* Ti₅Al₂C₃ MAX phase: DFT (r2SCAN) E_form -0.89 eV atom⁻¹
* V₂S₃Se in P6̄m2, P6̄m2-type order, 20% pairs of dissimilar atoms: PBE+D3(BJ) E_form -0.91 eV atom⁻¹
* Tl2ZnCl4 in P21: PET-OMat-S (machine-learned potential) E_form -1.28 eV atom⁻¹
* PdIn2 in R3m: DFT (PBEsol) (remark: doubtful: it includes the strain energy of another functional's geometry) E_form -0.21 eV atom⁻¹
* WIr in Pm-3m: DFT (PBE) E_form 0.38 eV atom⁻¹
* SrFe₂HfO₆ in P4/mmm: DFT (PBEsol) (remark: doubtful: it includes the strain energy of another functional's geometry) E_form -2.07 eV atom⁻¹
* SnSiO₄ in Cmmm: DFT (r2SCAN) E_form -2.23 eV atom⁻¹
* HfSiC₂ in P3m1: DFT (PBEsol) E_form -0.06 eV atom⁻¹
* LaYTa₂O₈ in P2: SevenNet-l3i5 (machine-learned potential) E_form -3.25 eV atom⁻¹
* Au₂BiSbTe₄ in Cc: DFT (PBE) E_form -0.09 eV atom⁻¹
* VN in P6₃/mmc: PET-OMat-S (machine-learned potential) E_form -1.10 eV atom⁻¹; vs lab value: VN (B1, Fm-3m): formation enthalpy = -217.3 kJ/mol
* PtCd3Se3Te in P4/mmm: DFT (PBE) (remark: doubtful: it includes the strain energy of another functional's geometry) E_form -0.24 eV atom⁻¹